DFT results

compound  symmetry  case  theory  remark  electron affinity [eV]  measured
baddeleyite-type titania  -  (100) surface, thickness t = 14.1 Å  GGA-PBEsol  -  5.33  TiO2 (rutile, P42/mnm): electron affinity = 3.9 eV (approximate)
ordered Cd₀.₅Zn₀.₅S  P6₃mc  (10-10) surface, thickness t = 10.4 Å  HSE  -  4.04  -
Bi2InSbTe6  Cm  sheet, 1 layer  PBE+D3(BJ)  doubtful  4.51  -
strontium magnesium tetrafluoride  Cmc2₁  (010) surface, thickness t = 22.1 Å  LDA  -  1.89  -
anti-CdCl2-type cesium monoxide  -  (11-20) surface, thickness t = 14.4 Å  BLYP  -  0.50  Cs2O (R-3m): electron affinity = 0.6 eV (n-type)
SnGeO4  I41md  (110) surface, 9.2 Å film  GGA-PBEsol  -  6.34  -
GaAl₂As₃  -  (100) film, ~8 Å thick ({110} of the parent cubic lattice), outermost As replaced by P  r²SCAN  -  4.15  -
ordered PbS₀.₅Te₀.₅  R-3m  (11-20) surface, thickness t = 6.7 Å  r²SCAN  -  4.39  -
rock-salt ZnO  Fm-3m  (001) surface, 10.7 Å film  HSE06@PBE  -  3.97  ZnO (phase not stated): electron affinity = 4.1 eV (from conduction band level relative to vacuum)
ordered Sn₀.₅Ge₀.₅SSe  Pm  sheet, 1-layer slab  r²SCAN+rVV10  doubtful  5.46  -
rock-salt silver(I) chloride  Fm-3m  (001) surface, thickness t = 22.2 Å  LDA  -  5.05  AgCl (Fm-3m): electron affinity = 3 eV
wurtzite Si₀.₅Ge₀.₅  -  (10-10) surface, hydrogen-terminated film, 16.9 Å thick  HSE06@PBE  -  3.34  -
K₃Cl₂Br  Immm  (001) surface, thickness t = 6.9 Å  PBE0@PBE  -  1.00  -
CuPt-ordered Ga2PAs  R3m  (11-20) surface, 7.8 Å film  GGA-PBEsol  -  4.14  -
ilmenite-type zinc metatitanate  -  (0001) surface, thickness t = 9.2 Å  r²SCAN  -  3.19  -
InGa₅Te₆  Cm  sheet, 1-layer slab  PBE0@PBE  -  3.21  -